[r²SCAN] HfNbONS₂ (P2₁): net moment = 0.0 μB/atom
[PBEsol] Lu₂SnN (P6₃/mmc): bulk modulus = 112 GPa
[Slack's formula on r²SCAN's elastic constants] calcite LuBO₃ (R-3c): lattice thermal conductivity at 300 K by Slack's formula = 7.0 W/(m K)
[r²SCAN+rVV10] CsGa₁₁Sb₁₂ (C2): volume = 30 Å³/atom
[HSE06 with spin-orbit coupling] Sn9W4Se4S19 (P3): excess of the least direct gap over the band gap with spin-orbit coupling in HSE06 = 0.46 eV
[r²SCAN] Zr₃O₄ (P-4m2): net moment = 0.0 μB/atom
[HSE06] (NO)(PF₆) (Cc): theoretical band gap = 4.7 eV
[r²SCAN] ReB2-type RuB₂, (10-10) slab: work function = 5.0 eV
[r²SCAN, harmonic] KAg₃Au₂ (P6/mmm): lowest optical phonon at Γ (negative if imaginary) by r2SCAN = 63 cm⁻¹, highest phonon at Γ without the LO shift by r2SCAN = 178 cm⁻¹, lowest phonon among the waves that double the cell (negative if imaginary) by r2SCAN = 15 cm⁻¹, most imaginary phonon (negative, or 0 if there is none) by r2SCAN = 0 cm⁻¹, top of the phonon spectrum by r2SCAN = 195 cm⁻¹, mean phonon frequency by r2SCAN = 100 cm⁻¹
[a learned potential, harmonic, on a structure that the potential relaxed and DFT didn't] Zr₃Ag (Fm-3m): lowest optical phonon at Γ (negative if imaginary) by a learned potential = 135 cm⁻¹, highest phonon at Γ without the LO shift by a learned potential = 159 cm⁻¹, lowest phonon among the waves that double the cell (negative if imaginary) by a learned potential = 58 cm⁻¹, most imaginary phonon (negative, or 0 if there is none) by a learned potential = 0 cm⁻¹, top of the phonon spectrum by a learned potential = 166 cm⁻¹, mean phonon frequency by a learned potential = 118 cm⁻¹
[AMSET, without screening, in r²SCAN with spin-orbit coupling] TlCu₃S₂ (P-3m1), temperature: 900, carriers: holes, doping: 19: mobility of holes at 900 K by AMSET = 2 cm²/(V s), Seebeck coefficient with 10¹⁹ holes per cm³ at 900 K by AMSET = 560 μV/K, peak power factor with holes at 900 K by AMSET = 9.9 μW/(cm K²)
[r²SCAN+U+rVV10] MnZrF6·5H2O (C2): density = 2.74 g/cm³, energy above competing phases = 0 meV/atom
[HSE06] Zr₃N₄ (Cmcm): theoretical least direct gap = 0.94 eV; vs lab value: Zr3N4 (cubic (c-Zr3N4), I-43d): band gap 1.6 eV
[r²SCAN+U] FeOF (Pmn2₁): theoretical band gap = 2.8 eV
[r²SCAN] ordered Sn₀.₅Ge₀.₂₅Si₀.₂₅ (I-42d), (001) slab: surface energy = 0.9 J/m2
[r²SCAN] MgAlBO4 (Imma): net moment = 0.0 μB/atom
[r²SCAN] Li₂Pd₂Be₇B (R3m): volume = 9 Å³/atom
[r²SCAN] Nd₄Zn₁₂PbSnGe₄ (Pmm2): volume = 20 Å³/atom
[r²SCAN+rVV10] ordered Sn₀.₅Ge₀.₅Te₀.₅S₀.₅ (R3m): net moment = 0.0 μB/atom
[Boltzmann equation in PET-MAD, on a structure that the potential relaxed and DFT didn't] ZnGe₅As₂ (P-4m2), temperature: 300 (remark: without scattering by electrons): mean lattice thermal conductivity at 300 K by the Boltzmann equation in a learned potential = 27.84 W/(m K), lattice thermal conductivity in its best direction at 300 K by the Boltzmann equation in a learned potential = 30.52 W/(m K), lattice thermal conductivity in its worst direction at 300 K by the Boltzmann equation in a learned potential = 22.50 W/(m K), ratio of the best direction's lattice thermal conductivity to the worst's at 300 K by the Boltzmann equation in a learned potential = 1.36, mean lattice thermal conductivity with one isotope of each element at 300 K by the Boltzmann equation in a learned potential = 29.70 W/(m K), lattice thermal conductivity along a at 300 K by the Boltzmann equation in a learned potential = 30.52 W/(m K)
[r²SCAN] MgTi₂Ta₂N₅ (R-3m): net moment = 0.0 μB/atom
[r²SCAN+rVV10] TlBiSe₂ (P6₃/mmc): shear modulus = 20 GPa, Young's modulus = 52 GPa
[r²SCAN+rVV10] PdPt₂Te₃ (P6₃/mmc), (10-12) slab: surface energy = 0.6 J/m2
[r²SCAN] Hf2CN (I41/amd): shear modulus = 205 GPa, Young's modulus = 487 GPa